First-principles data

- luzonite-type In0.25Ga0.75P: DFT (r2SCAN) (remark: without LO-TO splitting) highest optical phonon frequency at Γ 368 cm⁻¹
- Ba3Mn2O8 in R-3m, rhombohedral: r2SCAN+U (remark: without LO-TO splitting) highest optical phonon frequency at Γ 840 cm⁻¹
- Ba5Cd2Sb4O2 in C2/m: r2SCAN+rVV10 (remark: has imaginary modes; without LO-TO splitting) highest optical phonon frequency at Γ 296 cm⁻¹
- CaNbSbO6 in P-31c, trigonal: DFT (r2SCAN) (remark: without LO-TO splitting) highest optical phonon frequency at Γ 714 cm⁻¹
- Cs3Y2Br9 in R-3c: r2SCAN+rVV10 (remark: without LO-TO splitting) highest optical phonon frequency at Γ 227 cm⁻¹
- PH4Br in P4/nmm, tetragonal: r2SCAN+rVV10 (remark: without LO-TO splitting) highest optical phonon frequency at Γ 2463 cm⁻¹
- C10H8CdN6S2 in Cmce, orthorhombic: r2SCAN+rVV10 (remark: without LO-TO splitting) highest optical phonon frequency at Γ 3211 cm⁻¹
- LiBeN in P21/c, monoclinic: DFT (r2SCAN) (remark: without LO-TO splitting) highest optical phonon frequency at Γ 1040 cm⁻¹
- Pb8Cd(BO3)6 in R-3, rhombohedral: DFT (r2SCAN) (remark: without LO-TO splitting) highest optical phonon frequency at Γ 1264 cm⁻¹
- MoF4 in P1, triclinic: r2SCAN+U+rVV10 (remark: without LO-TO splitting) highest optical phonon frequency at Γ 685 cm⁻¹
- AgGaTe2 in R3m, rhombohedral: r2SCAN+rVV10 (remark: without LO-TO splitting) highest optical phonon frequency at Γ 225 cm⁻¹
- Sc5CuIn3 in P63/mcm, hexagonal: DFT (r2SCAN) (remark: has imaginary modes; without LO-TO splitting) highest optical phonon frequency at Γ 258 cm⁻¹
- C4H2O3 in P212121, orthorhombic: r2SCAN+rVV10 (remark: without LO-TO splitting) highest optical phonon frequency at Γ 3279 cm⁻¹
- rhombohedral NdAlO3: DFT (r2SCAN) (remark: without LO-TO splitting) highest optical phonon frequency at Γ 774 cm⁻¹
- CaSnTeO6 in P-31c, trigonal: DFT (r2SCAN) (remark: without LO-TO splitting) highest optical phonon frequency at Γ 701 cm⁻¹
- layered double perovskite Cs4CdSb2Cl12: r2SCAN+rVV10 (remark: without LO-TO splitting) highest optical phonon frequency at Γ 304 cm⁻¹